Simulation summary

With vdW-DF3-opt1, we obtain for Sc7BiTe2Se2 (P1) (close pair) a density of states within about 0.4 eV of the Fermi level of 0.909 states/eV per atom. Calculations on orthorhombic IrFe2 (Cmcm) with PBEsol (remark: not the ground state; doubtful) yield a transverse speed of sound in a polycrystal of 3.399 km/s, an elastic Debye temperature of 494.5 K and a spin polarisation near the Fermi level of 2.78 %. Calculations on the (010) surface plane of monoclinic GeSi2O6 (C2/c) (11.1 Å thick) with r2SCAN yield a surface energy of 2.13 J/m². With r2SCAN, we obtain for monoclinic In2Ag2TeSe3 (C2) a volume of 29.5 Å³ per atom. With PBEsol, we obtain for the (11-20) surface plane of hexagonal InAuTi4C2 (P-6m2) (4.6 Å thick) a density of states within about 0.2 eV of the Fermi level of 0.862 states/eV per atom. With LDA, we obtain for Ir2Si (Fm-3m) a density of states within about 0.4 eV of the Fermi level of 0.784 states/eV per atom. With PBEsol, we obtain for orthorhombic SnCaBa (Pnma) a volume of 36.6 Å³ per atom. With HSE06, we obtain for I_Te (next to 3 Sb) in monoclinic GeSb2Se2Te2 (Cm) (1 out of 12) (remark: doubtful: it includes the strain energy of another functional's geometry) a substitution energy of 0.56 eV.